DFT results

We ran one-shot HSE06 on r²SCAN+rVV10 orbitals and geometries on a substrate-free HfO2 film with a thickness of 4 cation layers, cut parallel to the (101) plane of the polar Pca21 crystal (polar axis c, 1×2 cell, with 1 × (O²⁻ added on the positive face and O²⁻ taken off on the negative face) per 73 Å² cell) (remark: not checked against measurements) and found that its energy of the crystal that it was cut from relative to the bulk monoclinic (P21/c) phase is 71.9 meV per cation.

We ran HSE06 on r²SCAN+rVV10 geometries on a substrate-free Hf0.5Zr0.5O2 film 3 cation layers thick, cut parallel to the (101) plane of the non-polar Pbcn crystal (indexed on a 4.9 × 5.7 × 5.2 Å cell, Hf and Zr in alternate planes, bare) (remark: not checked against measurements) and found that its energy of the crystal that it was cut from relative to the bulk monoclinic (P21/c) phase is 84.1 meV per cation.

When a substrate-free ZrO2 film with a thickness of 8 cation layers, cut parallel to the (011) plane of the polar Pca21 crystal (polar axis c, with 3 × (O replaced by NH) on each face per 38 Å² cell) is calculated with LDA on r²SCAN+rVV10 geometries (remark: not checked against measurements), the energy of the crystal that it was cut from relative to the bulk monoclinic (P21/c) phase is 40.1 meV per cation.